MgY4Se7 (Cm), +3% uniaxial strain along [010], other dimensions held | DD-RSH-CAM | computed VBM–CBM gap: 1.8 eV
GaAlN2 (Pmmn), -3% biaxial strain in the (100) plane | DFT-HSE06 | computed VBM–CBM gap: 3.7 eV
B19 WIr (Pmma), +1.6% biaxial strain in the (001) plane, other dimensions held | DFT-r2SCAN | computed VBM–CBM gap: 0.0 eV
SrCaAuSb (I-4m2) | DFT-HSE06 | computed VBM–CBM gap: 0.7 eV